At the DFT (LDA) level, NaAg2BiBr3Cl3 (space group P1) (remark: doubtful) shows a hole effective mass (harmonic mean over directions) of 1.447 mₑ.
At the DFT-r2SCAN level, CaZrCl6 (space group Fm-3m) (remark: doubtful) shows a hole effective mass (harmonic mean over directions) of 1.940 mₑ.
According to DFT-r2SCAN, the barium magnesium telluride Ba4MgTe5 (space group R-3m, #166) has a hole effective mass (harmonic mean over directions) of 0.530 mₑ.
According to DFT-HSE06, Ge5S4Te (space group R-3m) (remark: doubtful) has a hole effective mass (harmonic mean over directions) of 0.043 mₑ.
According to DFT-PBEsol, RaPbTeO6 (space group P312, #149) (remark: doubtful) has a hole effective mass (harmonic mean over directions) of 2.655 mₑ.
At the DFT-r2SCAN level, Cd2ZnHgTe4 (space group Pm) shows a hole effective mass (harmonic mean over directions) of 0.183 mₑ, a maximum zone-centre vibrational frequency of the computational cell of 168.1 cm^-1 and an energy relative to the composition-weighted average of CdHgTe2 and CdZnTe2 in their Pmc21 forms of 5.956 meV/atom.
At the r2SCAN+D3(BJ) level, the potassium rubidium palladium hydride KRbPdH2 (space group Cmcm, #63) shows a hole effective mass (harmonic mean over directions) of 1.518 mₑ and a maximum zone-centre vibrational frequency of the computational cell of 1694 cm^-1.
At the HLE16 level, the strontium potassium thallium oxide Sr2K3TlO4 (space group Cm, #8) (remark: doubtful) shows a hole effective mass (harmonic mean over directions) of 4.298 mₑ.
According to DFT-HSE06, Rb2GeF2Cl4 (space group I4/mmm, #139) (remark: doubtful) has a hole effective mass (harmonic mean over directions) of 1.383 mₑ.
According to optB88-vdW, Cs3KRb2Au3Cl3 (space group Cm, #8) (remark: doubtful) has a hole effective mass (harmonic mean over directions) of 3.611 mₑ.
According to MS0, InAlBP3 (space group P3m1, #156) has a hole effective mass (harmonic mean over directions) of 0.312 mₑ.
According to DFT-r2SCAN, the cesium barium bromide CsBaBr3 (space group I4/mcm, #140) (remark: doubtful) has a hole effective mass (harmonic mean over directions) of 1.928 mₑ.
At the M11-L level, Ca2AlAsO6 (space group Fm-3m) (remark: doubtful) shows a hole effective mass (harmonic mean over directions) of 1.028 mₑ.
According to r2SCAN+D4, MgCd4SSe4 (space group Imm2) has a hole effective mass (harmonic mean over directions) of 0.356 mₑ.
At the DFT-PBEsol level, Cd4Zn4S5Se3 (space group R3m, #160) shows a hole effective mass (harmonic mean over directions) of 0.362 mₑ, an isotropic shear modulus μ (Hill approximation) of 21.58 GPa, a Hill Young's modulus EH of 58.08 GPa, an elastic stiffness coefficient c11 of 90.38 GPa and an elastic stiffness coefficient c12 of 47.51 GPa.
At the DFT-r2SCAN level, Cs3FI2 (space group P-3m1, #164) shows a hole effective mass (harmonic mean over directions) of 1.543 mₑ.
At the DFT-r2SCAN level, the lead mercury sulfide Pb4HgS5 (space group I4, #79) shows a hole effective mass (harmonic mean over directions) of 0.338 mₑ.
At the DFT-PBEsol level, the cesium indium iodide CsInI2 (space group R-3m, #166) shows a hole effective mass (harmonic mean over directions) of 1.202 mₑ, an isotropic shear modulus μ (Hill approximation) of 5.32 GPa, a Hill Young's modulus EH of 14.13 GPa, an elastic stiffness coefficient c11 of 20.36 GPa and an elastic stiffness coefficient c12 of 7.90 GPa.
At the SCAN+rVV10 level, Sr2SbI (space group R-3m) shows a hole effective mass (harmonic mean over directions) of 0.546 mₑ.
At the DFT-PBEsol level, Li3GaP2O8 (space group C2/m) shows a hole effective mass (harmonic mean over directions) of 1.869 mₑ, an isotropic shear modulus μ (Hill approximation) of 55.87 GPa, a Hill Young's modulus EH of 141.7 GPa, a νH of 0.268 and a polycrystalline P-wave velocity of 7.080 km/s.
According to DFT-PBEsol, the lanthanum indium gold oxide LaIn2AuO6 (space group P-1, #2) (remark: doubtful) has a hole effective mass (harmonic mean over directions) of 1.954 mₑ.
At the DFT-r2SCAN level, the cadmium tantalum niobium nitride Cd4TaNbN6 (space group C2, #5) shows a hole effective mass (harmonic mean over directions) of 0.776 mₑ.
According to DFT-PBEsol, Ca4MgZnP2As2 (space group Cm) has a hole effective mass (harmonic mean over directions) of 0.457 mₑ, an isotropic shear modulus μ (Hill approximation) of 33.30 GPa, a Hill Young's modulus EH of 82.50 GPa, a maximum zone-centre vibrational frequency of the computational cell of 369.6 cm^-1, an energy relative to the composition-weighted average of Ca2MgPAs and Ca2ZnPAs in their Cmc21 forms of 4.277 meV/atom and a νH of 0.239.
According to DFT (LDA), CsTlCuAgBr3Cl (space group P1, #1) has a hole effective mass (harmonic mean over directions) of 1.610 mₑ.
At the DFT-PBEsol level, the magnesium indium niobium oxide Mg4InNbO8 (space group F-43m, #216) shows a hole effective mass (harmonic mean over directions) of 0.988 mₑ, an isotropic shear modulus μ (Hill approximation) of 60.04 GPa, a Hill Young's modulus EH of 156.8 GPa, an elastic stiffness coefficient c11 of 186.0 GPa and an elastic stiffness coefficient c12 of 109.0 GPa.
At the DFT-r2SCAN level, KBrCl2 (space group R-3m) shows a hole effective mass (harmonic mean over directions) of 1.828 mₑ, an isotropic shear modulus μ (Hill approximation) of 3.80 GPa, a Hill Young's modulus EH of 10.50 GPa, an elastic stiffness coefficient c11 of 19.21 GPa and an elastic stiffness coefficient c12 of 14.45 GPa.
At the DFT-PBEsol level, the rubidium tin hydride RbSnH (space group P2_1/m, #11) shows a hole effective mass (harmonic mean over directions) of 0.634 mₑ, an isotropic shear modulus μ (Hill approximation) of 8.10 GPa, a Hill Young's modulus EH of 20.45 GPa, a νH of 0.263 and a polycrystalline P-wave velocity of 2.541 km/s.
At the DFT-PBEsol level, Zn2Sn2S3Se (space group Cm, #8) (remark: doubtful) shows a hole effective mass (harmonic mean over directions) of 0.581 mₑ.
According to DFT-PBEsol, As2S5 (space group Fdd2) has a hole effective mass (harmonic mean over directions) of 0.798 mₑ, an isotropic shear modulus μ (Hill approximation) of 6.18 GPa, a Hill Young's modulus EH of 14.81 GPa, a νH of 0.198 and a polycrystalline P-wave velocity of 2.464 km/s. Experimentally, As2S5 (amorphous) has a longitudinal speed of sound of 2.22 km/s.
At the DFT-PBEsol level, the cesium rubidium gold phosphide CsRbAuP (space group P2_1/m, #11) shows a hole effective mass (harmonic mean over directions) of 0.939 mₑ, an isotropic shear modulus μ (Hill approximation) of 7.80 GPa, a Hill Young's modulus EH of 20.74 GPa, a νH of 0.330, a polycrystalline P-wave velocity of 2.296 km/s and an isotropic aggregate VS of 1.157 km/s.
At the r2SCAN+rVV10 level, GeBi2Te4 (space group R3m, #160) shows a hole effective mass (harmonic mean over directions) of 0.290 mₑ.
At the DFT-PBEsol level, the lithium sodium gold oxide Li2NaAuO (space group P4/mmm, #123) shows a hole effective mass (harmonic mean over directions) of 0.339 mₑ, an isotropic shear modulus μ (Hill approximation) of 26.31 GPa, a Hill Young's modulus EH of 66.39 GPa, an elastic stiffness coefficient c11 of 77.83 GPa and an elastic stiffness coefficient c12 of 53.26 GPa.